Simulation summary

* CmTa2O7 in C2/m: r2SCAN mean Bader volume per curium atom 15.3 Å^3, average Bader volume of Ta 9.0 Å^3, average Bader volume of O 12.7 Å^3